Simulation summary

When the band of the umbrella of CH3 bonded to Hf (one mode per cell) at the reacting site after the step O-H* + Hf(MeCp)2Me(OMe) → O-Hf(MeCp)Me(OMe)* + MeCpH on α-cristobalite SiO₂(101) surface with 4.9 single silanol groups per nm² (in-plane cell area of 1.6 nm²) is calculated with PBEsol (remark: such values missed their lab check in r2SCAN+rVV10; the product may have lower forms), the harmonic wavenumber is 1121 cm-1.
When a defect pair of a missing indium atom and nitrogen at the oxygen position (v_In–N_O) in monoclinic InGaZnO₄ (P2/m) (Ga and Zn ordered in rows, charge +1, C1 symmetry, local vibrational mode: the 2nd highest of 3 found about its light atoms, an asymmetric O-N-O stretch) is calculated with RPBE at r²SCAN's lattice (remark: its lab check passed, but had no case like this; the defect has a further local mode, which wasn't calculated), the harmonic wavenumber is 786 cm-1.
When the band of the umbrella of GeH3 bonded to Si (one mode per cell) at the reacting site after the step Ge2H6(g) → GeH3* + GeH3* (at the two atoms of one dimer (bare Si and bare Sn)) on otherwise H-passivated Si(001)-(2×1) surface (in-plane cell area of 2.4 nm²) is calculated with r²SCAN+rVV10 (remark: the product may have lower forms), the harmonic wavenumber is 782 cm-1 and the harmonic wavenumber with D in place of H is 560 cm-1.
We ran r²SCAN+rVV10 on the band of the symmetric N-H stretch of weakly hydrogen-bonded NH2 bonded to Si (one mode per cell) at the reacting site after the step N-H* + SiMe3(NMe2) → N-SiMe3* + HNMe2 on amorphous Si3N4 with 4.3 NH2 and 4.3 NH per nm² (1.2 nm² cell) (remark: such values missed their lab check in r2SCAN+rVV10; one small patch, and a learned potential made the glass; the product may have lower forms) and found that its harmonic wavenumber is 3422 cm-1 and its harmonic wavenumber with D in place of H is 2478 cm-1.
When a defect pair of nitrogen at the selenium position and lithium at the zinc position (N_Se–Li_Zn) in zinc-blende ZnSe (F4̄3m) (charge -1, C3v symmetry, local vibrational mode: the highest of 3, 2-fold degenerate) is calculated with r2SCAN (remark: the cell may be too small), the harmonic wavenumber is 526 cm-1, the harmonic wavenumber (64-site cell, one k-point) is 529 cm-1 and the harmonic wavenumber (¹⁵N in place of ¹⁴N at the defect's N) is 509 cm-1.
We ran r²SCAN+rVV10 on the band of the Ti-N stretch of N bonded to two C and Ti (one mode per cell) at the reacting site after the step Ti(NMe2)4 → Ti(NMe2)3* + NMe2* on clean Ir(111) (in-plane cell area of 1.0 nm²) (remark: such values missed their lab check in r2SCAN+rVV10; the product may have lower forms) and found that its harmonic wavenumber is 568 cm-1 and its harmonic wavenumber with D in place of H is 516 cm-1.